Simulation summary

Within r²SCAN+rVV10, Sn3HgSbP in P21/m, monoclinic is found to have a formation energy of 0.06 eV per atom.
Within DFT (r2SCAN), CoMg in Fd-3m, cubic is found to have a formation energy of 0.04 eV per atom.